Simulation summary

[PBEsol] La4Se3SCl4 [Pm], (001) plane strained biaxially by +2.4%, remaining dimensions unchanged (remark: without LO-TO splitting): highest optical phonon frequency at Γ = 230 cm-1
[HSE06] PdCuIn2 [Fm-3m] (remark: without LO-TO splitting): highest optical phonon frequency at Γ = 138 cm-1
[r2SCAN] Cd4SnS5 [I4/mmm] (remark: without LO-TO splitting): highest optical phonon frequency at Γ = 268 cm-1
[PBEsol] CdIn2GeO6 [R-3] (remark: without LO-TO splitting): highest optical phonon frequency at Γ = 664 cm-1
[PBEsol] IrPdCuAl [F-43m], +0.5% [110] uniaxial strain (remark: without LO-TO splitting): highest optical phonon frequency at Γ = 301 cm-1
[PET-MAD-S 1.6 (machine-learned potential)] Ra2CdSeO6 [Fm-3m] (remark: without LO-TO splitting): highest optical phonon frequency at Γ = 581 cm-1
[r2SCAN] Sn4Ge2SeTe5 [P3m1] (remark: without LO-TO splitting): highest optical phonon frequency at Γ = 163 cm-1
[HSE06] ZrRh2Au [P4/mmm], same cell size and shape as ZrRh2Cu (remark: without LO-TO splitting): highest optical phonon frequency at Γ = 243 cm-1